Calculated properties

1. H-transfer step from adsorbed CH3CHCH to the Ir(100) surface, CH3CHCH* → CH3CCH* + H*: harmonic transition-state theory on rev-vdW-DF2 (remark: this method missed its lab check on barriers) log10 of the forward rate constant in s⁻¹ (200 °C) 13.0, log10 of the forward rate constant in s⁻¹ (300 °C) 13.1, log10 of the forward rate constant in s⁻¹ (400 °C) 13.1, log10 of the backward rate constant in s⁻¹ (300 °C, per site at unit coverages) 3.6
2. reaction Rh(EtCp)(chd)* → Rh(cyclo[CH2CHCHCHCHCH])(EtCp)* + H* on Rh(211) precovered with 1.1 (EtCp) per nm², 1.78 nm² cell, chd: 1,3-cyclohexadiene: harmonic transition-state theory on rev-vdW-DF2 (remark: this method missed its lab check on clean surfaces' barriers; an adsorbate's ring lies on the surface, and has nearly left its metal; may be too fast, as any rise to the separated fragments isn't counted) log10 of the forward rate constant in s⁻¹ (200 °C) 8.8, log10 of the forward rate constant in s⁻¹ (300 °C) 9.6, log10 of the forward rate constant in s⁻¹ (400 °C) 10.2